DFT results

According to HSE06, AgNi2S4 [P2/m] ((001) plane strained biaxially by -1.6%) has a DOS within ~0.4 eV of EF of 0.110 states/eV per atom.